crystal & symmetry & functional & absorption of a small sphere in water (400 to 700 nm) [μm²/μm³] & absorption of a small sphere in water (700 to 1350 nm) [μm²/μm³] \\
\hline
Au$_{6}$GaGe & P$\bar{1}$, #2 & r2SCAN & 15 & 3.7 \\
In2BiSe & I41/amd & r2SCAN+rVV10 & 11 & 6.0 \\
Zr$_{4}$Pd$_{3}$Pt & Pm, #6 & r2SCAN & 17 & 5.2 \\
GdNiO$_{3}$ & R$\bar{3}$c, #167 & r2SCAN+U & 17 & 15 \\
Ta$_{5}$Pd$_{2}$ & I4/mmm, #139 & r2SCAN & 12 & 5.2 \\
Ba$_{5}$Pd$_{6}$ & Cmmm, #65 & r2SCAN & 18 & 7.0 \\
Sr$_{2}$MgPt$_{3}$Al$_{4}$ & P$\bar{4}$m2, #115 & r2SCAN & 33 & 4.7 \\
Sr$_{2}$Pd$_{7}$ZnP$_{3}$ & I$\bar{4}$m2, #119 & r2SCAN & 21 & 6.7 \\
BaMgAgAs$_{2}$ & I$\bar{4}$m2, #119 & r2SCAN & 11 & 10 \\
PbTe$_{3}$ & I4/mmm, #139 & r2SCAN+rVV10 & 9.0 & 5.2 \\
SrIrIn$_{2}$ & Cmcm, #63 & r2SCAN & 20 & 6.5 \\
Y$_{8}$Ge$_{3}$SeS$_{4}$ & R$\bar{3}$m, #166 & r2SCAN & 16 & 11 \\
Sr$_{2}$Cu$_{2}$Ag & Immm, #71 & r2SCAN & 33 & 6.5 \\
SrMgAl & C2/m, #12 & r2SCAN & 19 & 5.1 \\
HfNbSb & Pmmn, #59 & r2SCAN & 12 & 4.9 \\
Hf5In3P & P63/mcm & r2SCAN & 16 & 5.0 \\
MgAgAu$_{4}$Zn$_{2}$ & R$\bar{3}$m, #166 & r2SCAN & 16 & 1.7 \\
Y$_{4}$RhIn & F$\bar{4}$3m, #216 & r2SCAN & 16 & 6.1 \\
Yb$_{3}$SbBr$_{3}$ & Pm$\bar{3}$m, #221 & r2SCAN+rVV10 & 9.1 & 5.9 \\
VW$_{2}$Ru$_{9}$ & P4/mmm, #123 & r2SCAN & 7.3 & 2.5 \\
LaIrPdSi$_{2}$ & I$\bar{4}$m2, #119 & r2SCAN & 21 & 7.1 \\
Mg$_{4}$NiBi & C2/c, #15 & r2SCAN & 13 & 4.2 \\
Mg$_{2}$Au$_{5}$ & C2/c, #15 & r2SCAN & 23 & 2.0 \\
Ba2IrZn & Amm2 & r2SCAN & 18 & 6.0 \\